Simulation summary

Li2IrBr6 (#148)
functional: DFT (LDA)
DOS near E_F (about ±0.4 eV): 0.650 states/eV per atom

Mn3Co2Te6 (#148)
functional: DFT-r2SCAN
magnetic moment: 1.38 Bohr magnetons per atom

RuIr3 (#139), Co on the Ir site (Co_Ir) (site 2 of 2), 1 in every 24 substituted
functional: TM
DOS near E_F (about ±0.4 eV): 0.915 states/eV per atom
spin polarization ratio near the Fermi energy: -0.80 %
net spin magnetic moment per cell: 1.967 μB
maximum site-projected spin moment: 1.486 μB

(110) Fe5CoPt4 surface (#47), 6.5 Å thick film
functional: vdW-DF2
calculated energy gap: 0.00 eV

PtPdTeSe3 (#7), neutral missing Se atom (v_Se) (site 1 of 3), 24-site supercell, all Δμ = 0 relative to the elemental phases
functional: r²SCAN-L
remark: doubtful: it includes the strain energy of another functional's geometry
E_form: 1.91 eV

MgYPd4SnPb (C2/m)
functional: BEEF-vdW
DOS near E_F (about ±0.4 eV): 0.429 states/eV per atom

(100) Ni4Cu3 surface (#139), 3.7 Å thick film
functional: DFT-PBEsol
E_vac − E_F: 4.58 eV

In3Al3NP5 (P3m1), Si substituting for Al (site 1 of 3), 1 in 9
functional: optB88-vdW
calculated energy separation between the highest filled and lowest empty states: 0.000 eV

Hf3Cu2Zn3 (#189), Cd on the Cu site (Cd_Cu), 1 in every 6 substituted
functional: DFT-r2SCAN
a: 6.555 Å
c-axis length: 3.672 Å
average distance from the dopant site to its 9 nearest neighbors: 2.804 Å
ΔV/V (per-atom volumes): 2.456 %

beta-Ge3N4 (P63/m), Mg substituting for Ge, 1 in 12
functional: DFT-r2SCAN
calculated maximum bandgap in the neighbourhood of the Fermi energy: 1.726 eV
calculated energy separation between the highest filled and lowest empty states: 0.000 eV

Y6RuIn2 (#157), Cd on the In site (Cd_In), 1 in every 6 substituted
functional: DFT-HSE06
remark: doubtful: this method may have relaxed the cell to another structure than the given one
energy of substitution: 0.65 eV

MgTiRhPt (#111)
functional: AM05
remark: doubtful: it includes the strain energy of another functional's geometry
ΔE_f: -0.74 eV atom⁻¹

Au3Ag8, (100) film, around 9 Å thick, {510} surface in the parent cubic setting, substitutional Cu on the outermost Ag sites
functional: DFT-r2SCAN
DOS near E_F (about ±0.2 eV): 0.256 states/eV per atom

Pt6Ge3Si (#38)
functional: PET-OMat-S (machine-learned potential)
G_VRH: 51.29 GPa
E_VRH: 139.7 GPa
ν_H: 0.361
longitudinal sound velocity v_l (polycrystalline): 4.039 km/s
polycrystalline transverse sound velocity: 1.882 km/s
θ_D from elastic constants: 249.1 K

La2Pd4GaAl3 (#21), neutral H interstitial (H_i), 30-atom simulation cell
functional: DFT-PBEsol
DOS near E_F (about ±0.4 eV): 0.618 states/eV per atom

TaCo4Ag (#216), neutral Ag on the Ta site (Ag_Ta), 24-atom simulation cell
functional: PBEsol+DMFT
largest long-lived d-shell local moment in the paramagnetic state: 0.627 μB
max. d-shell μ_inst: 1.548 μB